Calculated properties

Ag<sub>2</sub>GeS<sub>3</sub> (No. 36) by r2SCAN -> high-frequency dielectric constant ε<sub>∞</sub> (r2SCAN) 7.19
Mg2VN3 (Cmc21) by r2SCAN -> high-frequency dielectric constant ε<sub>∞</sub> (r2SCAN) 5.69
BeIn<sub>2</sub>S<sub>4</sub> (No. 121) by r2SCAN -> high-frequency dielectric constant ε<sub>∞</sub> (r2SCAN) 5.50
BeGa<sub>2</sub>Se<sub>4</sub> (No. 121) by r2SCAN -> high-frequency dielectric constant ε<sub>∞</sub> (r2SCAN) 6.76